DFT results

Rb2HgBr4 (rubidium mercury bromide) (space group P2_1, No. 4) by r2SCAN+rVV10 -> formation energy from the elements -1.38 eV/atom
KPaOF4 (space group C2/m, No. 12) by the learned potential PET-MAD, at its own relaxed structure and not DFT's -> MLIP-relaxed volume 17.37 A^3/atom, MLIP formation energy (MLIP-relaxed structures) -3.844 eV/atom, MLIP energy above competing phases (MLIP-relaxed structures) 10 meV per atom
MgMnCl4 (space group Fdd2) by r2SCAN+U -> max. AM spin splitting 0.40 eV, mean altermagnetic band splitting 0.061 eV, energy by which the lowest altermagnetic ordering is favored over its best non-AM competitor 2.8 meV per magnetic atom
15R-ZnS (space group R3m) by r2SCAN+rVV10 -> bulk modulus B 81 GPa [experimental value: ZnS (sphalerite, F-43m): bulk modulus = 75.2 GPa (adiabatic)]
Rb3SrLa3Se7 (space group R3m) by r2SCAN+rVV10 -> total magnetic moment per atom 0.00 μB per atom
Zr2TiAl4Si3 (zirconium titanium aluminum silicide) (space group Cmmm, No. 65) by DFT-PBE -> volumetric mass density 4.20 g/cm^3, cohesive energy per atom 5.03 eV/atom, density of states at the Fermi level 0.41 per eV per atom
ZnCN2 (space group R-3m, No. 166) by DFT-HSE06 -> formation energy from the elements -0.01 eV/atom
SrScF5 (space group P4/nmm) by r2SCAN+rVV10 -> total magnetic moment per atom 0.00 μB per atom
Li2Zn3O4 (lithium zinc oxide) (space group Pmn2_1, No. 31) by DFT-r2SCAN -> volumetric mass density 4.75 g/cm^3, E_hull (compound itself excluded from the hull) 15 meV per atom, cohesive energy per atom 3.85 eV/atom
Th2AlAs (thorium aluminum arsenide) (space group Cmcm, No. 63) by DFT-r2SCAN -> total magnetic moment per atom 0.00 μB per atom
Rb3Ni4F12 (rubidium nickel fluoride) (space group P4/mmm, No. 123) by DFT-r2SCAN -> formation energy from the elements -2.45 eV/atom
Cu2CdI4 (copper cadmium iodide) (space group I-42m, No. 121) by DFT-PBE -> formation energy from the elements -0.34 eV/atom
Ba3Tm4O9 (barium thulium oxide) (space group R32, No. 155) by DFT-PBE (remark: 4f levels left out) -> theoretical smallest valence-to-conduction band separation at the same k-point 3.41 eV
BiSb (bismuth antimonide) (space group Pnma, No. 62) by r2SCAN+D4 -> volumetric mass density 8.29 g/cm^3, E_hull (compound itself excluded from the hull) 35 meV per atom, density of states at the Fermi level 0.03 per eV per atom [experimental value: BiSb (R-3m): density = 8.392 g/cm³ (284.15 K, specific gravity of Bi-Sb alloy)]
Li2SrAs2 (lithium strontium arsenide) (space group P4/mmm, No. 123) by r2SCAN+rVV10 -> volumetric mass density 3.98 g/cm^3, E_hull (compound itself excluded from the hull) 85 meV per atom, cohesive energy per atom 3.18 eV/atom, density of states at the Fermi level 0.17 per eV per atom
CsHg2AlS4 (cesium mercury aluminum sulfide) (space group C222_1, No. 20) by mBJ -> band gap calculated with the modified Becke–Johnson potential 2.01 eV